* (10-11)-oriented Ca3Ag2Al7 surface (R-3m), terminated by Al over Ca: r²SCAN work function 3.41 eV
* (211)-oriented Hf4FeCo surface (I422), terminated by Co over Hf: r²SCAN work function 4.03 eV
* (001)-oriented Sc2V3Si4 surface (P4_12_12), terminated by V over Sc: r²SCAN work function 3.57 eV
* (110)-oriented ZnMn2Se4 surface (Fd-3m), terminated by ZnMnSe2 over Se: r²SCAN work function 5.34 eV
* (001)-oriented ErFe2Ge2 surface (I4/mmm), terminated by half a plane of Er over Ge: r²SCAN work function 3.19 eV
* (101)-oriented Ta3PdCu surface (I4mm), terminated by Ta over Pd: r²SCAN work function 3.80 eV
* (10-10)-oriented Ba3CaIr2O9 surface (P-3m1), terminated by half a plane of O over BaIr: r²SCAN work function 3.92 eV
* B2 MnNi (Pm-3m), (111) surface, ending in half a plane of Ni over Mn: r²SCAN work function 4.01 eV
* (105)-oriented Sc5IrIn4 surface (P4/mmm), terminated by Sc over Sc3IrIn4: r²SCAN work function 3.95 eV
* (001)-oriented Cu2AuGaTe4 surface (I-42m), terminated by half a plane of Cu over 2 Te: r2SCAN+rVV10 work function 5.29 eV
* Pd3Te2 (R32), (11-20) surface, ending in half a plane of Pd over 2 Pd: r²SCAN work function 4.75 eV
* (110)-oriented NiGa5 surface (I4/mcm), terminated by Ga over NiGa: r²SCAN work function 4.11 eV
* Pt2Si3 (P63/mmc), (0001) surface, ending in half a plane of Si over Pt: r²SCAN work function 4.99 eV
* La2Ti3VO10 (I-4m2), (101) surface, ending in TiO over O and O: r²SCAN work function 2.44 eV
* (110)-oriented LuCu2O4 surface (C2/c), terminated by half a plane of Cu over LuO: r²SCAN work function 5.34 eV
* ThCo (Cmcm), (110) surface, ending in Th over Co: r²SCAN work function 2.60 eV
* (001)-oriented Fe6GaSi surface (P4/mmm), terminated by 2 Fe over FeSi: r²SCAN work function 3.88 eV
* (104)-oriented Zn3Al5 surface (P4/mmm), terminated by Zn3Al5 over Zn3Al5: r²SCAN work function 4.13 eV
* (101)-oriented ScNb4C4 surface (I4/m), terminated by Nb over C and Nb: r²SCAN work function 3.29 eV
* (110)-oriented Sr3CaFe4O12 surface (Amm2), terminated by 4 O over Sr3CaFe4O4: r²SCAN work function 5.74 eV
* Mn3Co4Si (I4/mmm), (001) surface, ending in MnSi over 2 Co: r²SCAN work function 3.55 eV
* Ba2Pd3AuSb4 (P-4m2), (100) surface, ending in BaPdAuSb2 over BaPd2Sb2: r2SCAN+rVV10 work function 3.89 eV
* (10-10)-oriented α-Al4SiC4 surface, terminated by Al3C2 over Al2Si2C4: r²SCAN work function 3.89 eV
* (100)-oriented YbIrIn5 surface (P4/mmm), terminated by YbIrIn2 over 3 In: r²SCAN work function 3.99 eV
* (001)-oriented KU2Se6 surface (Immm), terminated by half a plane of K over 2 Se: r2SCAN+rVV10 work function 2.16 eV
* (001)-oriented FeCoB2 surface (Amm2), terminated by Fe over B: r²SCAN work function 4.36 eV
* (0001)-oriented Ti4GeC3 MAX phase surface, terminated by Ti over C: r²SCAN work function 4.70 eV
* (10-11)-oriented Zr3Ti2Ga3 surface (P6_3/mcm), terminated by half a plane of Zr over TiGa, ZrGa, TiGa and 2 Zr: r²SCAN work function 3.59 eV
* TbIr4B4 (P42/n), (110) surface, ending in IrB over IrB: r²SCAN work function 5.40 eV
* (001)-oriented Co3Ga2Ge2 surface (Immm), terminated by Ge over Co: r²SCAN work function 4.55 eV
* (10-11)-oriented CaIr2P2 surface (P3_221), terminated by Ir over P: r²SCAN work function 4.47 eV
* (100)-oriented LiMg2Tl surface (Fm-3m), terminated by LiTl over 2 Mg: r²SCAN work function 3.56 eV